| compound | space group | theory | mixing enthalpy with respect to Fmmm Na2Pd3Se4 and Fmmm Na2Ni3Se4 [meV/atom] |
|---|---|---|---|
| orthorhombic Na2NiPd2Se4 | #69 | PBE0 | -0.975 |